| Crystal | Space group | System | Functional | Remark | Result |
|---|---|---|---|---|---|
| Mo2AsP | Pmc21 | - | r2SCAN meta-GGA | - | total EPC strength λ 0.506; electronic mean free path at T = 300 K 3.541 nm |
| Tl4O4Cl2IBr | Fmm2 | - | rVV10 | - | V/N 23.6 Å^3/atom |
| MgHg2S3 | Cc | +1.2% strain applied along the [010] axis | MACE-MPA-0 (machine-learned potential) | without LO-TO splitting | highest-frequency Γ mode without LO–TO splitting 310 1/cm |
| CsKO2Cl | Cm | - | MACE-MPA-0 (machine-learned potential) | - | maximum zone-centre phonon frequency ω_max of the modelled cell 1142 1/cm |
| Cu2Au | Cmcm | - | vdW-DF3-opt1 | doubtful: it includes the strain energy of another functional's geometry | E_f -0.02 eV per atom |
| CaSnTe2 | P4/mmm | biaxially strained by -4.5% in the (001) plane | PET-OMat-S (machine-learned potential) | - | V/N 30.4 Å^3/atom |
| MgPt5 | Cmmm | - | EAM (force field) | without LO-TO splitting | highest-frequency Γ mode without LO–TO splitting 373 1/cm |
| InAsS4 | I-4 | - | HSE06 hybrid DFT | - | theoretical bandgap 3.08 eV |
| BaIrSnO6 | P312 | - | HSE06 hybrid DFT | not the ground state; without LO-TO splitting | highest-frequency Γ mode without LO–TO splitting 731 1/cm |
| KAgF2 | P63/mmc | biaxially strained by -1.5% in the (11-20) plane | DFT (PBEsol) | - | V/N 16.0 Å^3/atom |
| SrPtGe3 | Fmm2 | - | r2SCAN+SOC | - | V/N 20.6 Å^3/atom |
| Pd2AgAu | P2/m | - | DFT (PBEsol) | without LO-TO splitting | highest-frequency Γ mode without LO–TO splitting 208 1/cm |